Computed values

Ga-for-As substitution near the interface of pseudomorphic Al$_{0.25}$Ga$_{0.75}$As on GaAs(001), GaAs side of interface 1, depth 0.9 Å, 4 Ga first neighbours | DFT-HSE06 (remark: one site in one model; not converged with the cell's size; this method missed its lab check) | E$_{T}$,vert(0→-1) − E$_{V}$(GaAs) 0.61 eV | relaxation energy after the vertical transition from charge 0 to -1 0.23 eV | E$_{T}$,vert(-1→0) − E$_{V}$(GaAs) 0.21 eV | relaxation energy after the vertical transition from charge -1 to 0 0.17 eV | mass-weighted structural difference between the equilibrium geometries in charge states 0 and -1 2.6 amu^½ Å